{"compound": "Sn3Si3N8", "space_group": "Pm", "system": "+1.2% (010) biaxial strain", "method": "HSE06@PBE", "calculated minimum direct band gap [eV]": 2.667}
{"compound": "Sc2GeHfO7", "space_group": "Cm", "method": "PBE", "mh* (harmonic average over directions) [m_e]": 3.307}
{"compound": "Cr4CdCoO8", "space_group": "F-43m", "system": "fixed CoZnCr4O8 cell", "method": "r2SCAN", "calculated band gap [eV]": 1.60}
{"compound": "rock-salt AgCl", "space_group": "Fm-3m", "system": "fixed NaCl cell", "method": "r2SCAN", "average nearest-neighbor distance [angstrom]": 2.793, "average of the 6 shortest interatomic distances from the Ag site [angstrom]": 2.793}
{"compound": "Hf3N2O3", "space_group": "Cmcm", "system": "at p = 4 GPa", "method": "PBE", "maximum first-shell Hf–neighbour separation r_max [angstrom]": 2.295, "relative volume change [%]": -2.067}
{"compound": "InGaTe2", "space_group": "P-6m2", "method": "HSE06@PBE", "calculated band gap [eV]": 0.75}
{"compound": "LuBaNa3Se4", "space_group": "P-43m", "method": "HSE06@PBE", "calculated band gap [eV]": 3.25}
{"compound": "TiSi3O8", "space_group": "R3m", "system": "R3m chemical order, 50% hetero-pairs", "method": "PBE", "atomic volume [Å3/atom]": 19.3}